Simulation summary

According to DD-PBE0 on HSE06 geometries, Mn at the B position (MnB) in BN (space group F4̄3m) (charge +2, spin 1, about Td symmetry, nucleus: B with 4 N at 1.54 to 1.58 Å, 2.63 Å from the atom with the most spin, mean of 12 alike) has a ¹¹B Fermi contact term A_iso of 7.10 MHz, a ¹¹B anisotropic hyperfine constant b (A∥ = a + 2b) of 1.75 MHz, an e²qQ/h for ¹¹B of 0.95 MHz and a Voronoi atomic spin population ρ of 0.013 electrons.